Calculated properties

alpha-Al2O3 in R-3c, C on O's site next to Mg on Al's site, charge 0, C1 symmetry / r²SCAN / C–O bond length at the defect 1.613 Å / total magnetic moment (spin contribution) 1 μ_B
bare Pd(111) slab, C atom (in C5MoO5; bonded to O and Mo) of reacted Mo(CO)6 (split into C5MoO5 (on Pd) and CO (on Pd)), coverage 0.95 per nm² / r2SCAN+rVV10 (remark: other products may be lower) / bond length d(C-O) 1.14 Å / bond length d(C-Mo) 2.02 Å / height above the topmost non-hydrogen atom of the adsorbate-free surface 4.1 Å